[r2SCAN+rVV10] atomic F adsorbed on α-cristobalite SiO2(101) with 4.9 Cl per nm², coverage 0.61 per nm² (remark: not checked against measurements; at best metastable, as a reacted form is lower in r2SCAN+rVV10): E_slab+ads − E_slab − E_ads,free = -0.66 eV, E_ads (vs. ½ F₂) = 0.21 eV